Computed values

| Crystal | Space group | System | Method | Remark | Result |
|---|---|---|---|---|---|
| SrY2Ni4Ga2 | C2/m, #12 | (001) face, 7.8 Å slab | DFT (PBEsol) | - | work function 3.17 eV |
| CoSn2 | I4/mcm | Ta substituting for Co, 1 in 8 | DFT (PBEsol) | - | density of states within about 0.4 eV of the Fermi level 0.568 states/eV per atom |
| Y2PtAl | P4/mmm, #123 | (110) face, 12.5 Å slab | hybrid DFT (HSE06) | - | computed band gap 0.00 eV |
| Rb2PdF3Cl | Amm2 | (110) surface, 3.5 Å film | DFT (PBEsol) | - | surface energy 0.15 J/m2 |
| Ti6MoFe | Fmmm, #69 | - | BEEF-vdW | - | density of states within about 0.4 eV of the Fermi level 1.438 states/eV per atom |
| Zr2CuTe4 | I41/amd, #141 | - | HSEsol | - | density of states within about 0.4 eV of the Fermi level 0.398 states/eV per atom |
| MgCd6Se3Te4 | R3m, #160 | - | hybrid DFT (HSE06) | - | computed widest gap near the Fermi level 1.162 eV; computed gap between filled and empty levels 1.162 eV |
| LuPtP | P-6m2, #187 | - | hybrid DFT (HSE06) | - | computed band gap 0.00 eV |
| LaRhAsF | P4/nmm, #129 | (101) face, 10.9 Å slab | DFT (r2SCAN) | - | density of states within about 0.2 eV of the Fermi level 0.327 states/eV per atom |
| ZrIr2In | I4/mmm, #139 | Al at the In position, sublattice concentration 1/8 | hybrid DFT (HSE06) | - | density of states within about 0.4 eV of the Fermi level 0.184 states/eV per atom |
| InGaSe2 | C2/m, #12 | 2D form, 1-layer | HSE06+D3 | - | cleavage energy 0.19 J/m2 |
| Hf2Si | I4/mcm, #140 | W at the Hf position, sublattice concentration 1/16 | hybrid DFT (HSE06) | - | density of states within about 0.4 eV of the Fermi level 0.302 states/eV per atom |
| MnGa2SbO8 | Cmmm | Si substituting for Ga, 1 in 4 | r2SCAN+rVV10 | - | spin polarisation near the Fermi level 55.33 %; net spin moment of the cell 5.111 μB; largest spin moment on one atom 2.568 μB |
| MnFeGa12 | Amm2 | - | r2SCAN+SOC | - | density of states within about 0.4 eV of the Fermi level 0.332 states/eV per atom |
| AsOF | Pna21, #33 | neutral missing O atom, 24 atoms per supercell, pure elements as reference | DFT-LDA | doubtful: it includes the strain energy of another functional's geometry | formation energy 3.54 eV |
| CrSnO2 | P63/mmc | - | DFT-LDA | - | spin polarisation near the Fermi level 49.22 %; largest spin moment on one atom 3.043 μB |
| BaCuAs | P213, #198 | Ca at the Ba position, sublattice concentration 1/16 | HSE12+SOC | - | computed widest gap near the Fermi level 1.527 eV; computed gap between filled and empty levels 1.527 eV |
| Hf2WGa2 | P4/mbm, #127 | - | v2-sregTM | - | density of states within about 0.2 eV of the Fermi level 0.501 states/eV per atom |
| Hf6Ta4Ga5Ge | Amm2, #38 | far configuration | r2SCAN+D3(BJ)-ATM+SOC | - | density of states within about 0.4 eV of the Fermi level 0.415 states/eV per atom |
| InGa2P2As | Imm2 | - | DFT (PBEsol) | - | bulk modulus 73 GPa |
| HfZr3O8 | Pm | - | rMS-RPBEl | - | electron effective mass 1.08 m_e |
| Hf3ZrPd2 | P4mm, #99 | (110) face, 4.6 Å slab | DFT (PBEsol) | - | work function 4.08 eV |
| LiCaSb | Pnma, #62 | (001) face, 4.1 Å slab | WC | - | surface energy 0.79 J/m2 |
| L12 Ni3Sn | Pm-3m, #221 | Hf at the Sn position, sublattice concentration 1/8 | hybrid DFT (HSE06) | - | density of states within about 0.4 eV of the Fermi level 0.404 states/eV per atom |
| CoNi3CuAl5 | P4mm, #99 | Pt at the Ni position (site 1 of 3), sublattice concentration 1/12 | DFT (r2SCAN) | - | density of states within about 0.4 eV of the Fermi level 0.354 states/eV per atom; spin polarisation near the Fermi level 0.70 %; net spin moment of the cell 2.808 μB; largest spin moment on one atom 0.811 μB |
| LaYRuPd | F-43m, #216 | - | MACE-MPA-0 (machine-learned potential) | without LO-TO splitting | highest zone-center phonon 116 cm-1 |
| AuSb | R-3m | (11-20) surface, 4.1 Å film | MVS | - | work function 4.65 eV |
| La4AgIn | P4/mmm, #123 | (110) face, 11.1 Å slab | hybrid DFT (HSE06) | doubtful: it includes the strain energy of another functional's geometry | surface energy 0.68 J/m2 |
| HfNiGe | P63mc | (10-10) surface, 10.6 Å film | DFT (PBEsol) | - | work function 4.92 eV |
| NbNi7 | P-6m2 | Cu substituting for Ni (site 3 of 3), 1 in 21 | MACE-MPA-0 (machine-learned potential) | - | substitution energy 0.30 eV |
| HfZrCoAs | P21/m | (100) surface, 9.9 Å film | hybrid DFT (HSE06) | - | density of states within about 0.2 eV of the Fermi level 0.503 states/eV per atom |
| TlCrVI6 | P312, #149 | - | DFT (PBEsol) | - | lowest optical phonon at the zone centre (negative if imaginary) 26.68 cm⁻¹ |